Calculated properties

Task: estimate the r²SCAN-D4//ωB97X-D3(BJ) result for the gas-phase oxidative-addition pathway from Ir(CH2CHCH2)(CO)3 + CH3OH to IrH(CH2CHCH2)(CH3O)(CO)3 (remark: the same calculation in ωB97M-V missed its lab check on activation energies).
Answer: activation enthalpy at 298 K (from separated reactants, singlet path) 170.9 kJ/mol

Q: What does CCSD(T)//ωB97X-D3(BJ) give for the gas-phase ligand exchange SiHCl3 + BBr3 → SiHBrCl2 + BBr2Cl (remark: not checked against measurements; its basis overbinds saddles with such heavy atoms, so the barrier is probably too low)?
A: The activation enthalpy at 298 K (from separated reactants, singlet path) is 124.1 kJ/mol.

Task: estimate the PBE0-D3(BJ)//ωB97X-D3(BJ) result for the gas-phase protolysis Rh(EtCp)(chd) + HI → Rh(chd)I + EtCpH (EtCpH: 1-ethylcyclopentadiene, chd: 1,3-cyclohexadiene) (remark: the same calculation in ωB97M-V missed its lab check on activation energies; the saddle lies below the separated products).
Answer: activation enthalpy at 298 K (from separated reactants, singlet path) 31.9 kJ/mol

Task: estimate the PW6B95-D3(BJ)//ωB97X-D3(BJ) result for the gas-phase protolysis WHCp2Cl + HCl → WCp2Cl2 + H2 (remark: the same calculation in ωB97M-V missed its lab check on activation energies).
Answer: activation enthalpy at 298 K (from separated reactants, singlet path) 126.7 kJ/mol